According to PET-OMat-S (machine-learned potential), orthorhombic Zr₂HfRh₃ (space group Immm) has an arithmetic mean of the Voigt and Reuss shear moduli of 45.79 GPa, an isotropic Young's modulus in the Voigt–Reuss–Hill (VRH) scheme of 125.8 GPa, a Poisson's ratio (Voigt–Reuss–Hill average) of 0.373, a longitudinal sound velocity vl (polycrystalline) of 4.717 km s⁻¹, a polycrystalline shear wave velocity of 2.120 km s⁻¹ and a Debye temperature from elastic wave velocities of 270.7 K. At the PET-OMat-S (machine-learned potential) level, cubic RhGa₂ (space group Fm3̄m) shows an arithmetic mean of the Voigt and Reuss shear moduli of 11.46 GPa, an isotropic Young's modulus in the Voigt–Reuss–Hill (VRH) scheme of 33.20 GPa, an elastic stiffness c11 of 120.4 GPa, an elastic stiffness c12 of 101.6 GPa, an elastic stiffness c44 of 13.10 GPa and a Poisson's ratio (Voigt–Reuss–Hill average) of 0.449. According to PET-OMat-S (machine-learned potential), orthorhombic Ti₃Ru (space group Immm) has an arithmetic mean of the Voigt and Reuss shear moduli of 58.42 GPa, an isotropic Young's modulus in the Voigt–Reuss–Hill (VRH) scheme of 153.9 GPa, a Poisson's ratio (Voigt–Reuss–Hill average) of 0.317, a longitudinal sound velocity vl (polycrystalline) of 5.818 km s⁻¹, a polycrystalline shear wave velocity of 3.012 km s⁻¹ and a Debye temperature from elastic wave velocities of 400.2 K. According to PET-MAD-S 1.6 (machine-learned potential), monoclinic Mg₂CdZnSe₄ (space group Cm) has an arithmetic mean of the Voigt and Reuss shear moduli of 19.44 GPa, an isotropic Young's modulus in the Voigt–Reuss–Hill (VRH) scheme of 51.70 GPa, a Poisson's ratio (Voigt–Reuss–Hill average) of 0.330, a longitudinal sound velocity vl (polycrystalline) of 4.199 km s⁻¹, a polycrystalline shear wave velocity of 2.117 km s⁻¹ and a Debye temperature from elastic wave velocities of 238.7 K. At the vdW-DF2 level, PbO (space group Fm-3m) shows an arithmetic mean of the Voigt and Reuss shear moduli of 40.11 GPa, an isotropic Young's modulus in the Voigt–Reuss–Hill (VRH) scheme of 103.4 GPa, an elastic stiffness c11 of 140.7 GPa, an elastic stiffness c12 of 51.81 GPa, an elastic stiffness c44 of 37.47 GPa and a Poisson's ratio (Voigt–Reuss–Hill average) of 0.288. According to PET-OMAD-S (machine-learned potential), tetragonal ZrNbSi₂Bi₂ (space group P4mm) has an arithmetic mean of the Voigt and Reuss shear moduli of 73.32 GPa, an isotropic Young's modulus in the Voigt–Reuss–Hill (VRH) scheme of 180.4 GPa, an elastic stiffness c11 of 181.0 GPa, an elastic stiffness c12 of 90.00 GPa, an elastic stiffness c13 of 70.14 GPa and an elastic stiffness c33 of 181.5 GPa. At the MACE-MPA-0 (machine-learned potential) level, tetragonal Sr₄ZnCdSn₄O₂S₁₂ (space group P4̄) shows an arithmetic mean of the Voigt and Reuss shear moduli of 19.37 GPa, an isotropic Young's modulus in the Voigt–Reuss–Hill (VRH) scheme of 49.46 GPa, an elastic stiffness c11 of 64.74 GPa, an elastic stiffness c12 of 25.39 GPa, an elastic stiffness c13 of 19.83 GPa and an elastic stiffness c33 of 73.20 GPa. At the GGA-PBEsol level, hexagonal CsYbS₂ (space group P6₃/mmc) (remark: 4f levels left out) shows an arithmetic mean of the Voigt and Reuss shear moduli of 28.98 GPa, an isotropic Young's modulus in the Voigt–Reuss–Hill (VRH) scheme of 72.43 GPa, an elastic stiffness c11 of 85.56 GPa, an elastic stiffness c12 of 28.52 GPa and an elastic stiffness c13 of 27.06 GPa.